| Crystal | Space group | Case | Theory | Result |
|---|---|---|---|---|
| CaCr2B6 | Immm | - | r2SCAN+rVV10 | electronic density of states near the Fermi level (within about 0.4 eV) 0.415 states/eV per atom |
| GeTe2 | I-42d | (110) surface, 8.3 Å film | BEEF-vdW | ionisation energy 4.54 eV |